compound  symmetry  functional  formation energy [eV atom⁻¹]  lab value
bridgmanite (magnesium metasilicate)  Pnma, #62  DFT-LDA  -3.1  formation enthalpy -1445.1 kJ/mol (perovskite, 298.15 K)
cubic ordered Mg0.5Cd0.5Ni2O4  F-43m, #216  DFT-LDA  -1.3  -